Computed values

1. Pb2CrO4 in I4/mmm, no. 139, lattice fixed to that of Ba2CrO4: LDA+U DOS near EF (about ±0.2 eV) 0.415 states/eV per atom, electron spin polarization in an energy window around EF 98.85 %, highest spin moment of any atom 2.228 Bohr magnetons
2. HfV5 in Cmmm, no. 65, lattice fixed to that of NbV5: HSE DOS near EF (about ±0.2 eV) 1.150 states/eV per atom
3. BaIr in R-3m, no. 166, at 2 GPa: HSE DOS near EF (about ±0.2 eV) 0.466 states/eV per atom, highest spin moment of any atom 0.646 Bohr magnetons
4. V2O in P-3m1, no. 164, lattice fixed to that of Ti2O: LDA (VWN) DOS near EF (about ±0.2 eV) 1.402 states/eV per atom, average Fermi velocity 2.680 10⁵ m/s
5. HfTiMoNi in P4mm, on the lattice of HfTiMoPd: vdW-DF3-opt2 DOS near EF (about ±0.2 eV) 0.891 states/eV per atom, average Fermi velocity 3.160 10⁵ m/s
6. Ti3Ag in Pm-3n, no. 223, -1% (001) biaxial strain: r2SCAN+SOC DOS near EF (about ±0.2 eV) 1.086 states/eV per atom, energy difference ΔE with respect to the unstrained lattice 2.610 meV/atom, mean in-plane stress σ∥ (positive = tensile) -2.585 GPa
7. Ru2Rh2Co in Immm: optB88-vdW DOS near EF (about ±0.2 eV) 1.169 states/eV per atom, electron spin polarization in an energy window around EF 1.68 %, highest spin moment of any atom 0.817 Bohr magnetons
8. L12 TiNi3 in Pm-3m: DFT-LDA (remark: doubtful: the average over energy may be far from the value at the Fermi level itself, and can even change the other way) DOS near EF (about ±0.2 eV) 0.458 states/eV per atom, average Fermi velocity 2.001 10⁵ m/s
9. W2GaP in P4mm, no. 99: HSE DOS near EF (about ±0.2 eV) 0.206 states/eV per atom, average Fermi velocity 3.942 10⁵ m/s, isotropic shear modulus μ (Hill approximation) 149.5 GPa, aggregate Young's modulus Y (VRH) 353.7 GPa, single-crystal elastic constant C11 376.1 GPa, single-crystal elastic constant C12 129.4 GPa
10. HfMoWC2 in R3m, on the lattice of HfTiWC2: DFT-LDA DOS near EF (about ±0.2 eV) 0.690 states/eV per atom
11. orthorhombic Cu2GeSe3 in Imm2, no. 44, +1% (001) biaxial strain: AM05 DOS near EF (about ±0.2 eV) 0.157 states/eV per atom
12. Au2In2SnSb in P-4m2, no. 115: rVV10 DOS near EF (about ±0.2 eV) 0.438 states/eV per atom
13. Ba2Mg in I4/mmm, no. 139: PBEsol+D3+SOC DOS near EF (about ±0.2 eV) 1.253 states/eV per atom, average Fermi velocity 3.265 10⁵ m/s
14. WNb2 in P-1, no. 2: r²SCAN DOS near EF (about ±0.2 eV) 0.956 states/eV per atom
15. VTi3 in Fm-3m: WC (remark: doubtful) DOS near EF (about ±0.2 eV) 1.509 states/eV per atom, average Fermi velocity 2.450 10⁵ m/s, highest spin moment of any atom 1.534 Bohr magnetons
16. Ba2HgAuAs2 in P-6m2, no. 187: DFT-LDA DOS near EF (about ±0.2 eV) 0.673 states/eV per atom
17. ordered CGe0.5Si3.5 in R3m, no. 160: GGA-PBEsol DOS near EF (about ±0.2 eV) 0.165 states/eV per atom
18. Zr3HfCN3 in I4mm, no. 107: SG4 DOS near EF (about ±0.2 eV) 0.277 states/eV per atom
19. TaPd in Pmma: HSE DOS near EF (about ±0.2 eV) 0.742 states/eV per atom, average Fermi velocity 4.412 10⁵ m/s
20. SnTa2S4Se2 in C2/m: HSE06+D3(BJ) DOS near EF (about ±0.2 eV) 0.128 states/eV per atom
21. Zr2Ta2Au in I4/mmm, no. 139: LDA+SOC DOS near EF (about ±0.2 eV) 0.972 states/eV per atom
22. IrCu2Zn in I4/mmm, no. 139: HSE DOS near EF (about ±0.2 eV) 0.381 states/eV per atom, average Fermi velocity 6.127 10⁵ m/s
23. TaSi3CGe3 in R3m, no. 160: GGA-PBEsol DOS near EF (about ±0.2 eV) 0.386 states/eV per atom
24. Nb2Ru3In in P4/mmm, no. 123: r²SCAN DOS near EF (about ±0.2 eV) 0.826 states/eV per atom, isotropically averaged Drude plasma energy 3.306 eV, unscreened plasma energy in the basal plane 3.978 eV, unscreened plasma frequency along c 1.067 eV, orientationally averaged ρλ figure of merit 14.52 10⁻¹⁶ Ω m², ρλ figure of merit for basal-plane transport 10.18 10⁻¹⁶ Ω m²